Computed values

formula  space group  theory  remark  mean electron mass [m_e]
MgCu$_2$SiS$_2$Se$_2$  Fmm2  LDA  -  0.17
lanthanum oxytelluride  P$\bar{3}$m1  HISS  doubtful  0.69
GaAlS3  Cc  PBEsol  -  0.30
Mg$_3$Zn$_3$S$_2$Se$_4$  Cm  PBEsol  -  0.16
AlAsSe$_3$  C2/m  rVV10  -  0.27
TlAlPAs  R3m  HSE06  -  0.05
InGa2Te2Se  Cm  LDA  -  0.17
ordered YSc$_{0.5}$Al$_{0.5}$N$_2$  R3m  r2SCAN  -  0.28
ordered CsBa$_{0.75}$Sr$_{0.25}$Bi  I$\bar{4}$2m  r2SCAN  -  0.23
AlB$_4$N$_5$  Imm2  r2SCAN  doubtful  0.40
KHCl$_2$  C2/c  rMGGAC  -  0.50
Ga2STe2  Cc  TASK  -  0.40
NaLiCdI$_4$  P2/m  r2SCAN  -  0.50
PbMg$_2$H$_6$  P4/mmm  r2SCAN  -  0.40
SrCa$_2$PbSe$_4$  P2/m  PBEsol  doubtful  0.43
InAl2P2Sb  I-4m2  r2SCAN  -  0.38